At the r²SCAN+rVV10 level, a wurtzite AlN(0001) film sandwiched between two Pt(111) electrodes under short-circuit boundary conditions (8 cation planes thick, fcc Pt strained to fit the film, abrupt single-domain model, with 1/3 H added for each outermost cation at its top interface, polarized away from the top interface, planes counted from the interface that the polarization points away from) (remark: not checked against measurements; an electrode reconstructed) shows an out-of-plane polar cation-anion offset in cation plane 7 of 0.59 Å and an out-of-plane polar cation-anion offset in cation plane 8 of 0.63 Å.